Computed values

Li3TaNb2Co3Al3 (space group Imm2) / GGA-PBEsol / bulk modulus 158 GPa
Mg₃La₂Zn₃(112̄0) slab (space group R3m), d_slab = 10.0 Å / WC / density of states within about 0.2 eV of the Fermi level 0.598 states/eV per atom
YInSe₃(010) slab (space group P2₁/m), d_slab = 6.2 Å / GGA-PBEsol / electron affinity 3.61 eV
ZrCoGa2 (space group Cmcm) / GGA-PBEsol (remark: without LO-TO splitting) / top optical phonon 274 cm-1
NbRh (space group P2/m), Cu_{Rh} defect (site 2 of 2), on 1 of 12 sublattice sites / HSE / density of states within about 0.4 eV of the Fermi level 0.683 states/eV per atom
Hf2Zr2NbS10 (space group P3m1) / HISS / density of states within about 0.4 eV of the Fermi level 0.144 states/eV per atom
MgAg₃Ga₃(0001) slab (space group R3̄), d_slab = 10.4 Å / r2SCAN+D3(BJ) / work function 4.43 eV
hexagonal dichromium nitride, Fe_{Cr} defect, with 5.56% iron / MVS / density of states within about 0.4 eV of the Fermi level 0.986 states/eV per atom / spin polarisation near the Fermi level 1.15 % / net spin moment of the cell 6.206 μB / largest spin moment on one atom 2.678 μB
BaSn₂F₅I (space group Pmma), Cl_{F} defect (site 3 of 3), on 1 of 20 sublattice sites / SevenNet-l3i5 (machine-learned potential) / substitution energy 2.21 eV
HfPdAu₂ (space group Pmmn) / PET-OMat-S (machine-learned potential) / lowest optical phonon at the zone centre (negative if imaginary) 55.04 cm⁻¹
rock-salt ScAs (space group Fm-3m), (001) surface, 13.5 Å film / GGA-PBEsol / density of states within about 0.2 eV of the Fermi level 0.136 states/eV per atom
Ba2BiTaO6 (space group C2/m), H substituting for O (4-fold site), 1 in 18 / GGA-PBEsol / net spin moment of the cell 1 μB / largest spin moment on one atom 0.154 μB
CdCr2SnO6 (space group R3), In substituting for Cd, 1 in 4 / r²SCAN / lattice constant a 5.274 Å / lattice constant c 13.93 Å / mean distance from the doped site to its 6 nearest neighbours 2.215 Å / change in volume per atom 0.719 %
Pt₇Ni₅ (space group P2/m) / PBEsol+DMFT / largest lasting moment of a d shell in the paramagnet 0.393 μB / largest instantaneous moment of a d shell 1.071 μB
YPt₄Ge(001) slab (space group Pmma), d_slab = 13.7 Å / PET-OMAD-S (machine-learned potential) / surface energy 0.86 J/m2
WMoS3Se (space group Pmc21) / HISS / theoretical widest gap near the Fermi level 1.572 eV / theoretical gap between filled and empty levels 1.572 eV
ScZrZn2 (space group Fm-3m), (110) surface, 9.3 Å film / GGA-PBEsol / work function 3.99 eV
NiZrF₆ (space group R3̄), V_{Ni}⁰ defect, supercell of 32 atoms / PBEsol+DMFT / largest lasting moment of a d shell in the paramagnet 1.868 μB / largest instantaneous moment of a d shell 1.902 μB
SnPtS₄ (space group P2/m) / rVV10 / hole mass (harmonic mean over directions) 0.490 m_e / energy of mixing from SnS2 and PtS2 in the P-3m1 structure -22.21 meV/atom
Sc8P3Te3S (space group R-3m), neutral Sc vacancy (5-fold site), 30-atom cell / GGA-PBEsol / density of states within about 0.4 eV of the Fermi level 0.530 states/eV per atom
Ca₂AuGa (space group Amm2) / PET-OMAD-S (machine-learned potential) (remark: without LO-TO splitting) / top optical phonon 198 cm-1
ZrSnO₄(100) slab (space group I4̄m2), d_slab = 4.0 Å / r2SCAN+D3(BJ)-ATM / surface energy 1.10 J/m2
Hf₃MoFe₈ (space group Cm), V_{Hf}⁰ defect (next to 12 Fe, 1 Hf and 3 Mo), 36-atom supercell, referenced to the pure elements / r²SCAN (remark: doubtful) / defect formation energy 4.42 eV
MgZr₂In (space group P4/mmm), Sn_{In} defect, on 1 of 8 sublattice sites / GAM / density of states within about 0.4 eV of the Fermi level 0.897 states/eV per atom
ZrNb₂CN₂(101̄0) slab (space group P3̄m1), d_slab = 10.9 Å / DFT-LDA / work function 4.32 eV
Hf₃Ni₄As₄ (space group Fmm2), V_{Hf}⁰ defect (site 1 of 2), supercell of 33 atoms / GGA-PBEsol (remark: doubtful) / net spin moment of the cell 0.127 μB / largest spin moment on one atom 0.028 μB
CdI2-type hafnium ditelluride, atomically thin sheet, 3-layer / DFT-LDA / density of states within about 0.2 eV of the Fermi level 0.263 states/eV per atom
Tl₂PbZrS₄ (space group C2/c), Zr_{Pb}⁰ defect, supercell of 32 atoms / r2SCAN+rVV10 (remark: doubtful: the moment doesn't fit the electron count, so bands are partly filled on this k-mesh) / net spin moment of the cell 1.889 μB / largest spin moment on one atom 0.554 μB
Zr₂GaSb₃ (space group P4̄m2), Ga_{Zr}⁰ defect, 24-atom supercell, referenced to the pure elements / DFT-LDA (remark: doubtful: it includes the strain energy of another functional's geometry) / defect formation energy 3.29 eV
Tl₂HgSe₂(010) slab (space group Pbam), d_slab = 11.4 Å / rev-vdW-DF2 (remark: doubtful: it includes the strain energy of another functional's geometry) / surface energy 0.36 J/m2
Mo5RuIrAl (space group Pmm2), neutral Ru-on-Ir antisite, 32-atom cell / SCAN+rVV10 / density of states within about 0.4 eV of the Fermi level 0.598 states/eV per atom
CaLaPt₄In₂ (space group P6̄m2), Fe_{Pt} defect (next to 3 Ca, 3 In, 1 La and 4 Pt), on 1 of 16 sublattice sites / GGA-PBEsol / density of states within about 0.4 eV of the Fermi level 0.514 states/eV per atom / spin polarisation near the Fermi level -15.71 % / largest spin moment on one atom 2.601 μB